orthorhombic Ba2BiInSe5 in Cmc21, Bi monovacancy by r2SCAN+rVV10 with HSE06 band edges (remark: further charges may be stable) => ZPL energy for electron capture by the -2 charge state 0.85 eV, relaxation energy for electron capture in charge state -2 0.70 eV, average phonon energy for electron capture in charge state -2 11 meV, S (Huang–Rhys, lower bound) for e⁻ capture at q = -2 65.1, classical electron capture barrier ΔE_b (initial charge -2) 0.01 eV